Simulation summary

compound & symmetry & system & theory & remark & ω_max(Γ) [cm^-1] \\
\hline
trigonal Al2GaScO6 & P-3m1, #164 & - & MACE-MPA-0 (machine-learned potential) & without LO-TO splitting & 719 \\
monoclinic AlMnB & C2/m, #12 & - & PET-OMat-S (machine-learned potential) & without LO-TO splitting & 930 \\
CoAu7 & I4/mmm & - & EAM (force field) & not the ground state; without LO-TO splitting & 155 \\
tetragonal GaIn2PSb2 & I-4m2, #119 & - & PBEsol & without LO-TO splitting & 284 \\
trigonal PtRbCsC2 & P3m1, #156 & - & MACE-MPA-0 (machine-learned potential) & without LO-TO splitting & 1766 \\
trigonal Pt7Cu5 & P3m1, #156 & - & PET-OMat-S (machine-learned potential) & without LO-TO splitting & 240 \\
hexagonal LiIBr2 & P63/mmc, #194 & - & WC & without LO-TO splitting & 271 \\
C17H13F3O5S & P-1 & at 1 GPa & CHGNet 0.3.0+D3(BJ) (machine-learned potential) & without LO-TO splitting & 3178 \\
Na2PtS2 & Immm & - & PBEsol & without LO-TO splitting & 354 \\
CH6F6N3As & R-3m & - & PET-OMat-S+D3(BJ) (machine-learned potential) & without LO-TO splitting & 3605 \\
rock-salt YAs & Fm-3m & on the lattice of NpAs & MACE-MPA-0 (machine-learned potential) & without LO-TO splitting & 172 \\
trigonal Ir3MoSi5 & P3m1, #156 & - & HSE06 & without LO-TO splitting & 388 \\
tetragonal RuTa8 & I4/mmm, #139 & - & PET-OMAD-S (machine-learned potential) & without LO-TO splitting & 174 \\
Sn4Se5S3 & Pm & - & PET-MAD-S 1.6+D3(BJ) (machine-learned potential) & without LO-TO splitting & 324 \\
rhombohedral SrBaSbBr & R3m, #160 & - & PBEsol & without LO-TO splitting & 126 \\
cubic V2U & Fd-3m, #227 & under uniaxial strain of +4.5% in the [001] direction, other dimensions fixed & MACE-MPA-0 (machine-learned potential) & without LO-TO splitting & 206 \\